Calculated properties

tetragonal Cu$_{2}$GeSb$_{2}$S$_{6}$ (P-42c, no. 112), (2 1 2) face by r2SCAN+rVV10 (remark: perhaps lowered by a distortion) => surface energy σ 0.51 J m-2
tetragonal Ni$_{2}$CrO$_{5}$ (I4$_{1}$/amd, no. 141), (1 1 2) face by r2SCAN+U => surface energy σ 0.86 J m-2
CdTe (Pa-3), (100) surface by r2SCAN+rVV10 => surface energy σ 0.36 J m-2
orthorhombic ZrMnNi (Amm2, no. 38), (2 1 3) face by r²SCAN => surface energy σ 2.04 J m-2
ε1-Cu$_{3}$Ge (Pmmn, no. 59), (0 0 1) face by r²SCAN => surface energy σ 1.04 J m-2
trigonal Hf$_{3}$TaFe$_{8}$ (P3m1, no. 156), (01-13) face by r²SCAN => surface energy σ 2.68 J m-2
tetragonal Be$_{5}$Te$_{3}$Se$_{2}$ (I-4m2, no. 119), (1 0 0) face by r²SCAN => surface energy σ 0.43 J m-2
monoclinic Be$_{23}$Si$_{5}$N$_{22}$ (Pm, no. 6), (1 0 0) face by r²SCAN (remark: may be polar) => surface energy σ 1.94 J m-2